With mBEEF, we obtain for an orthorhombic InTl₄I₅(010) slab (Immm, No. 71) (13.7 Å slab) an electron affinity of 2.69 eV.
With PBEsol, we obtain for Va_{Ba}× in langasite Ba₃Fe₃Si₂TaO₁₄ (46-atom supercell, referenced to the pure elements) (remark: not the ground state; doubtful: the cell isn't fully relaxed) a formation energy of 7.78 eV.
With MS-PBEl, we obtain for hexagonal InCu₃ (P6₃/mmc, No. 194) a density of states within about 0.2 eV of the Fermi level of 0.318 states/eV per atom.
With r2SCAN, we obtain for Cd_{Sc} (site 3 of 4) in trigonal InSc₄YN₆ (P3m1, No. 156) (1/12 substitution) a lattice constant a of 3.272 Å, a lattice constant c of 15.84 Å, a mean distance from the doped site to its 6 nearest neighbours of 2.423 Å and a change in volume per atom of 0.990 %.
Calculations on Pt_{La}× in tetragonal Ga₃ZnPt₄La₂ (P4̄m2, No. 115) (30-atom supercell, referenced to the pure elements) with r2SCAN yield a formation energy of 3.35 eV.
Calculations on an ultrathin sheet of TlMoOCl₄ with HSE06 yield a lattice constant a of 4.253 Å, a lattice constant b of 7.381 Å and a height between the outermost atoms of 3.253 Å.
With r2SCAN, we obtain for La_{Ba} in orthorhombic NiPdBaO₄ (Imma, No. 74) (1/4 substitution) a mean distance from the doped site to its 4 nearest neighbours of 2.319 Å and a change in volume per atom of -3.794 %.
With r2SCAN, we obtain for As substituting for Zn in ZnSiO3 (Ibam) (1 in 8) a net spin moment of the cell of 1 μB and a largest spin moment on one atom of 0.397 μB.
With PBEsol, we obtain for a tetragonal Ag₄Pd₅Mg(110) slab (P4/mmm, No. 123) (4.5 Å slab) a density of states within about 0.2 eV of the Fermi level of 0.642 states/eV per atom.
Calculations on Zn_{In} in tetragonal Fe₂CuInSe₄ (I4̄2m, No. 121) (1/4 substitution) with r²SCAN+rVV10 (remark: doubtful) yield a net spin moment of the cell of 0.001 μB and a largest spin moment on one atom of 3.357 μB.
Calculations on monoclinic CuFrCl₃ (C2/c, No. 15) with r2SCAN yield a lattice constant a of 7.423 Å, a lattice constant b of 12.54 Å and a lattice constant c of 6.185 Å.
With r2SCAN, we obtain for Ir_{Co} in trigonal CoSi₄ (P3₁21, No. 152) (1/6 substitution) a density of states within about 0.4 eV of the Fermi level of 0.207 states/eV per atom.
Calculations on Va_{Zn}× in rhombohedral Zn₃CdSe₃Te (R3m, No. 160) (32-atom supercell) with r2SCAN yield a mean outward shift of the defect site's first shell of neighbours of -0.095 Å and a largest shift of a host atom of 0.316 Å.
With r2SCAN, we obtain for a monoclinic PdBaO₃(010) slab (C2/m, No. 12) (11.3 Å slab) an electron affinity of 3.77 eV.
With PBEsol, we obtain for a (010)-oriented slab of CoFe₃Mn (film thickness ~8 Å, plane indexed on the ordered lattice, Pd replacing the outermost Mn atoms) a density of states within about 0.2 eV of the Fermi level of 1.202 states/eV per atom, a spin polarisation near the Fermi level of 4.42 % and a largest spin moment on one atom of 2.712 μB.
With r2SCAN, we obtain for a monoclinic SnPt₅(100) slab (C2/m, No. 12) (8.3 Å slab) a mean distance to the nearest neighbour of 2.667 Å, a distance between the film's outermost nuclei of 6.816 Å and a shortest distance between two atoms of 2.648 Å.
Calculations on a monoclinic InAgSeTe(010) slab (Cc, No. 9) (4.4 Å slab) with HSE06 yield an ionization energy of 6.20 eV.
Calculations on a tetragonal Zn₄Rh₅Si(110) slab (P4/mmm, No. 123) (4.2 Å slab) with rev-vdW-DF2 yield a work function of 4.98 eV.
With vdW-DF-C09, we obtain for a (100)-oriented slab of AuRhFe₂ (~8 Å thick ({110} of the parent tetragonal lattice), outermost Au replaced by Ag) a work function of 4.41 eV.
Calculations on Ni substituting for Fe in FeCo2AlC (P2/m) (1 in 6) with r2SCAN yield a density of states within about 0.4 eV of the Fermi level of 0.516 states/eV per atom, a spin polarisation near the Fermi level of -28.97 %, a net spin moment of the cell of 22.22 μB and a largest spin moment on one atom of 2.215 μB.
Calculations on tetragonal AlAgMg₂Te₄ (I4̄2m, No. 121) with TM yield a theoretical widest gap near the Fermi level of 1.999 eV and a theoretical gap between filled and empty levels of 1.999 eV.
With PBEsol, we obtain for a neutral As vacancy (site 3 of 3) in In2Al5P4As3 (R3m) (42-atom cell) (remark: doubtful: the moment doesn't fit the electron count, so bands are partly filled on this k-mesh) a net spin moment of the cell of 0.845 μB and a largest spin moment on one atom of 0.066 μB.
Calculations on an orthorhombic LiNaTe(001) slab (Pnma, No. 62) (8.3 Å slab) with TPSS yield a theoretical smallest direct gap of 2.329 eV.
Calculations on a neutral Ge-on-V antisite in Ti2VGe2 (P4/mbm) (30-atom cell) with r2SCAN yield a mean outward shift of the defect site's first shell of neighbours of 0.092 Å and a largest shift of a host atom of 0.093 Å.